Calculated properties

Within r2SCAN+rVV10, a Sb atom occupying a S lattice site in Ge4SeS3 (space group P-1) (alloy with ordered site occupancy, 2i crystallographic site with 3 adjacent germanium atoms, 2.44 Å away on average) is found to have a shortest Sb–Ge bond length, q = +1 of 2.68 Å, an antimony displacement from the lattice site in the +1 charge state of 0.43 Å, a shortest Sb–Ge bond length, q = -1 of 2.67 Å and an antimony displacement from the lattice site in the -1 charge state of 0.22 Å.